Q: What does r2SCAN+rVV10 give for the (11-20) surface of BaGeOsO6 (space group P312) (10.3 Å film)?
A: The ionization potential (IP) is 5.61 eV.

Q: What does PBEsol give for RbNaSe (space group P4/nmm)?
A: The atomic volume is 30.4 Å³/atom.

Q: What does HSE06 give for CaInClBr2 (space group Cmcm)?
A: The calculated largest gap near E_F is 3.884 eV and the calculated occupied-unoccupied gap is 3.884 eV.

Q: What does r²SCAN give for a (110) slab of YAu4 (space group C2/m) (10.6 Å thick film)?
A: The nearest-neighbor distance averaged over all atoms is 2.888 Å, the geometric slab thickness excluding atomic radii is 9.822 Å and the shortest interatomic distance is 2.855 Å.

Task: estimate the HISS result for Ir substituting for Be in zinc-blende BeSe (space group F-43m) (1 in 27).
Answer: calculated occupied-unoccupied gap 1.899 eV, cell spin magnetic moment 3 Bohr magnetons and largest local magnetic moment (spin contribution) 1.687 Bohr magnetons

Task: estimate the PBEsol result for Ta8Rh (space group I4/mmm).
Answer: B_0 220 GPa

Task: estimate the PET-OMAD-S (machine-learned potential) result for a tellurium-for-antimony substitution (next to 1 Ga and 3 In) in In6Ga2As5Sb3 (space group Pm) (substituted fraction x = 1/6).
Answer: substitutional energy -0.44 eV

Task: estimate the HSE06 result for the (11-20) surface of KLiMnCl6 (space group P312) (6.2 Å film).
Answer: ionization potential (IP) 8.29 eV

Q: What does vdW-DF-cx give for an indium-for-silicon substitution in Li4Ca2MgSi2N6 (space group C2/m) (substituted fraction x = 1/4) (remark: doubtful: it includes the strain energy of another functional's geometry)?
A: The substitutional energy is 5.85 eV.

Q: What does r²SCAN give for I substituting for S (next to 1 Cd and 3 Mg) in MgCd2S2Te (space group P3m1) (1 in 18)?
A: The substitutional energy is 1.55 eV.

Q: What does HSEsol give for a (010) slab of TaNi4Ga (space group C2/m) (7.8 Å thick film) (remark: doubtful: it includes the strain energy of another functional's geometry)?
A: The surface formation energy is 2.61 J/m².

Q: What does LDA+U+SOC give for a (110)-oriented film of SrLa2 (~8 Å thick, outermost Sr replaced by Eu)?
A: The DOS near E_F (about ±0.2 eV) is 1.649 states/eV per atom, the largest local magnetic moment (spin contribution) is 6.787 Bohr magnetons and the highest atom-resolved orbital moment m_L in absolute value is 0.010 Bohr magnetons.

Q: What does r2SCAN+rVV10 give for a 2D sheet of stannous bromide (space group P-3m1) (layer count 4)?
A: The ionization potential (IP) is 6.46 eV.

Task: estimate the HSE06 result for Ti2Nb3Ru5 (space group C2/m).
Answer: DOS near E_F (about ±0.2 eV) 0.468 states/eV per atom

Task: estimate the OFR2 result for Ti4O5 (space group I4/m).
Answer: DOS near E_F (about ±0.4 eV) 0.486 states/eV per atom

Q: What does LDA give for a neutral silicon monovacancy (site 2 of 2) in B3Si (space group Imma) (B-rich limit, 32-atom supercell) (remark: doubtful: it includes the strain energy of another functional's geometry)?
A: The defect formation enthalpy ΔH_f is 3.35 eV.

Task: estimate the r²SCAN result for a silver-for-palladium substitution (6-fold site) in BaPd5 (space group P6/mmm) (substituted fraction x = 1/30).
Answer: DOS near E_F (about ±0.4 eV) 0.804 states/eV per atom

Task: estimate the HSE06 result for ZrPd3Ge3Si (space group Pm).
Answer: DOS near E_F (about ±0.4 eV) 0.366 states/eV per atom

Task: estimate the HSE06 result for a zirconium-for-titanium substitution (8-fold site) in Ti5Rh3 (space group P6_3/mcm) (substituted fraction x = 1/20) (remark: doubtful: the cell isn't fully relaxed).
Answer: substitutional energy 0.44 eV

Task: estimate the r²SCAN result for TaNb6MoC4 (space group P3m1).
Answer: lattice parameter along the a axis 3.123 Å and lattice constant c 19.70 Å

Task: estimate the LDA+U result for Ti2FePtSb2 (space group I-42d).
Answer: calculated bandgap energy 0.75 eV

Task: estimate the r²SCAN result for a (10-11) slab of Nb3W2Mo2 (space group R-3m) (3.8 Å thick film).
Answer: surface formation energy 3.31 J/m²

Task: estimate the PBEsol result for a (110) slab of Zr3Pd5 (space group P4/mmm) (9.7 Å thick film).
Answer: DOS near E_F (about ±0.2 eV) 0.662 states/eV per atom

Task: estimate the PBEsol+D3 result for a neutral arsenic monovacancy in indium(III) arsenate (space group Cmcm) (periodic cell with 36 atoms).
Answer: cell spin magnetic moment 1 Bohr magnetons and largest local magnetic moment (spin contribution) 0.384 Bohr magnetons